DFT results

Calculations on *SiH<sub>2</sub>Cl → *SiH<sub>2</sub> + *Cl over Mo(110) with rev-vdW-DF2 (remark: not checked against measurements) yield a ΔE<sub>r</sub> (each adsorbed species calculated separately) of -0.98 eV.